First-principles data

SiI2N(CH3)2 adsorbed on Si-terminated Mo3Si(110); r2SCAN+rVV10//rev-vdW-DF2 (remark: the same calculation in rev-vdW-DF2 missed its lab check; some starts fell apart, so it may be short-lived); formation energy w.r.t. CH₄(g), NH₃(g), SiH₄(g), HI(g) and H₂(g): -2.02 eV
an isolated pair of neutral I and Hf atoms, lowest electronic state found, head-on collision, by centre-of-mass energy; scalar-relativistic ωB97M-V (remark: not checked against measurements; lacks spin-orbit coupling, which matters here); distance of closest approach at 1 eV: 2.063 Å; distance of closest approach at 3 eV: 1.984 Å; distance of closest approach at 10 eV: 1.813 Å; distance of closest approach at 30 eV: 1.579 Å; distance of closest approach at 100 eV: 1.271 Å
interstitial N at the coincidence interface of Si-terminated NiSi2(111) with Ti-terminated TiN(111), Γ = 1/0.88 atoms/nm², 7:12 interface supercell, twisted by 10.9°, TiN lattice strained -2.8% and -2.8%; RPBE (remark: the same calculation in r2SCAN missed its lab check; an idealized interface, with no sites tried inside the TiN; the conductor would break within itself first); Rice-Wang strengthening energy per solute atom (positive = strengthening, negative = embrittling), solute remaining on the NiSi₂ surface: 1.30 eV
monoclinic ZrO2 (P21/c), C on O's site next to a vacancy of O, charge +1, spin 1/2, on the O site with 4 Zr at a mean 2.21 Å and the O site with 3 Zr at a mean 2.09 Å, about C1 symmetry, nucleus: Zr with 5 O at 2.05 to 2.18 Å and 1 C at 2.18 Å, 2.18 Å from the atom with the most spin; HSE06 (remark: this charge is never the stable one); f-projected spin magnetization within the atom's PAW sphere: 0.001 electrons
gas-phase dissociative ionization e⁻ + triaz → (CH3)2CHNNN⁺ + iPr + 2 e⁻, parent molecule: the neutral radical of the 1,3-diisopropyltriazenido ligand; r2SCAN-D4//ωB97X-D3(BJ) (remark: not checked against measurements); reaction threshold energy from thermochemistry at 0 K: 9.74 eV
rutile tin dioxide, substitutional scandium on the tin site; HSE06 (remark: less sure for a partly filled d or f shell; a lower state may be missing; a charge may not be stable; the carriers may be the host's own; the host's gap may be too narrow; not checked against measurements); (0/+) defect level above the top of the valence band: 0.36 eV; (0/+) defect level below the bottom of the conduction band: 2.50 eV
polar orthorhombic (Pca21) HfO₂ with Sr on 3.12% of the cation sites and compensating vacancies on 1.56% of the O sites, coherent with the (001) plane of the polar phase at -2% biaxial strain, in its own most stable orientation, one SQS supercell (Hf₃₁SrO₆₃); HSE06 on r2SCAN+rVV10 geometries (remark: not checked against measurements); relative energy with respect to the ferroelectric Pca2_1 film: -34.3 meV per formula unit
gaseous c-C4F6, name: hexafluorocyclobutene; ωB97X-D3(BJ); zero point energy (ZPE): 1.119 eV
4-atom Ni nanocluster on adsorbate-free beta-Mo₂N(001), best structure from the search, no reaction with the substrate; RPBE (remark: the same calculation in r2SCAN+rVV10 missed its lab check); cluster binding energy per atom vs. separated adatoms on the surface (positive = bound): 0.14 eV; energy per atom above the bulk-metal reference: 0.47 eV; binding energy per atom relative to free atoms (positive = bound): 3.66 eV; fragmentation energy into adsorbed clusters of 2 and 2 atoms: 1.14 eV
interstitial Na in a-SiCN:H with 39 at.% H, net charge +1, Fermi energy at midgap, cell average over ground-state sites; DD-PBE0 on r2SCAN geometries (remark: not checked against measurements; the glass is a bond-switching model; the glass settled further in some cells); solution energy referenced to the isolated Na atom: -1.48 eV
Heusler Cu2HfAl (Fm-3m); RPBE; unit-cell parameter a: 6.2708 Å; vs experiment: a = 6.172 Å (L2_1 (Heusler))
the reaction MoF6* + SiH3* → MoF5* + SiH3F* on Si-terminated hexagonal MoSi2(10-11); harmonic transition-state theory on r2SCAN+rVV10//rev-vdW-DF2 (remark: the same calculation in rev-vdW-DF2 missed its lab check on barriers; the surface itself rearranges; only an estimate, as no saddle converged; further bonds break past the saddle); base-10 logarithm of the per-site forward rate constant in s⁻¹ at 200 °C and unit coverages: -12.9; base-10 logarithm of the per-site forward rate constant in s⁻¹ at 300 °C and unit coverages: -8.5; base-10 logarithm of the per-site forward rate constant in s⁻¹ at 400 °C and unit coverages: -5.4; log10 of the reverse rate constant in s⁻¹ at 300 °C, per site at unit coverages: -9.0
gas-phase reaction LaCl2(NH2) → LaCl2 + NH2; r2SCAN-D4//PBE0-D3(BJ) (remark: not checked against measurements); bond dissociation enthalpy at 298 K: 399.3 kJ mol⁻¹
CoSi2 (Fm-3m), interstitial In; PBEsol + defect scattering theory (remark: not checked against measurements; may not be converged with the cell's size); dρ_0/dc (c → 0): 8.40 μΩ cm per at.%
Ti3Pd5 (P4/mmm), r2SCAN structure; r2SCAN + SOC (remark: the lattice has imaginary phonons at 295 K in one or more functionals); mean Fermi velocity v_F: 4.03 ×10⁵ m/s
tungstenite (tungsten disulfide) (P6₃/mmc), substitutional nitrogen on the sulfur site, 2H polytype, at the measured lattice, charge -1, atom: W with 1 N at 2.03 Å and 5 S at 2.41 to 2.42 Å, 2.0 Å from the defect; HSE06 ΔSCF on r2SCAN geometries (remark: such values missed their lab check, which had only other elements); W 4f binding energy shift with respect to the pristine bulk: -0.43 eV
wurtzite gallium nitride, substitutional phosphorus on the nitrogen site, neutral charge state, isotropic average; r2SCAN + T-matrix and Boltzmann transport (remark: this method missed its lab check); lattice thermal conductivity at 300 K for a defect concentration of 1 × 10¹⁷ cm⁻³: 240 W/m-K; lattice thermal conductivity κ_L (300 K, 1e18 defects/cm³): 239 W/m-K; κ_lat(300 K) at a defect concentration of 1×10¹⁹ cm⁻³: 226 W/m-K; lattice thermal conductivity at 300 K for a defect concentration of 1 × 10²⁰ cm⁻³: 164 W/m-K; κ_ph (T = 300 K, n_def = 1 × 10²¹ cm⁻³): 79.9 W/m-K
amorphous InGaZnO₄, O atom (bonded to 1 In, 1 Ga and 1 Zn; 2.88 Å from the defect) at interstitial H (charge +1; as a hydroxyl; nearest metals In at 2.5 Å, In at 2.7 Å, In at 2.7 Å, Ga at 2.7 Å and Ga at 2.8 Å); HSE06 on r2SCAN geometries (remark: such values missed their lab check; a learned potential made the glass); oxygen-17 quadrupolar coupling C_Q: 5.66 MHz
substitutional phosphorus impurity on a host site 2.3 Å below the stepped (101̄5) face of ruthenium; rev-vdW-DF2 (remark: this method missed its lab check on pure metals); ΔE for host + PH₃(g) → host with P in place of one Ru + 3/2 H₂(g) + Ru(s): -0.39 eV; E_seg (vs. equivalent site 3.9 Å deep, negative when this site is preferred): -0.59 eV
amorphous SiO₂ with 4.1 OH/nm², inhibitor layer of FC6H4NH2 (bound by FC6H4NH2 + OH* → C6H5NF* + H2O), surface cell area 1.45 nm², 0.7 molecules nm⁻²; r2SCAN+rVV10 (remark: one patch of a glass that a learned potential made; the slab has a lower form; this layer may not form); fraction of surface area covered by the molecules' vdW spheres: 0.26; maximum opening diameter: 8.7 Å; average height of each molecule's highest atom above the surface: 1.2 Å
pseudomorphic Ir on Pd(100); r2SCAN+rVV10 (remark: this method missed its lab check on wetting; the program warned about an electronic state; the slab's magnetism may be an artefact); layer 1 addition energy per atom, relative to the equilibrium bulk metal (negative: wets): 1.01 eV; ΔE_f (ML 2) per atom vs. unstrained bulk metal: -0.16 eV; ΔE_f (ML 3) per atom vs. unstrained bulk metal: 0.03 eV; Δγ = (E_ML/sub − E_sub − N E_bulk)/A: 2.14 J/m^2; monolayer binding energy per adatom, relative to atoms in vacuum, for the first ML (> 0 if bound): 6.57 eV; first-monolayer subsurface energy relative to the surface overlayer, per atom (negative if burial is favoured): -0.59 eV
Mo-substitutional Co in freestanding ML 2H-MoTe₂; HSE06 (remark: such values missed their lab check); (+/2+) defect level above the top of the valence band: -0.52 eV; (+/2+) defect level below the bottom of the conduction band: 2.09 eV; ε(+2/+1) − E_vac: -5.74 eV; (0/+) defect level above the top of the valence band: 0.29 eV; (0/+) defect level below the bottom of the conduction band: 1.28 eV; ε(+1/0) − E_vac: -4.92 eV
clean Co(0001), surface Co atom (bonded to 2 H and 9 Co; 0.1 Å above the adsorbate-free surface's top heavy atom; one of 2 alike) beside reacted H2 (split into 2 × H (on Co)), surface coverage 1.19 nm⁻²; RPBE ΔSCF on r2SCAN+rVV10 geometries (remark: its calibration, in a metal, may not carry over; other products may be lower; about the mean of a spin-split line); binding energy E_b of the cobalt 2p3/2 level with respect to the Fermi energy after calibration to one experimental line: 778.14 eV
a-InGaZnO (In:Ga:Zn = 2:2:1), In atom (bonded to 6 O; to 5 O without the defect; 2.89 Å from the defect) at interstitial H (charge -1; as a hydroxyl; nearest metals Zn at 2.3 Å, Ga at 2.4 Å, Ga at 2.4 Å, In at 2.8 Å and In at 2.9 Å); HSE06 on r2SCAN geometries (remark: such values missed their lab check, which had only other elements; a learned potential made the glass; it may ionize in a larger cell; metals trap two of the electrons, and in HSE06 such forms are almost never as stable as charge +1); ¹¹⁵In quadrupolar coupling constant C_Q: -215 MHz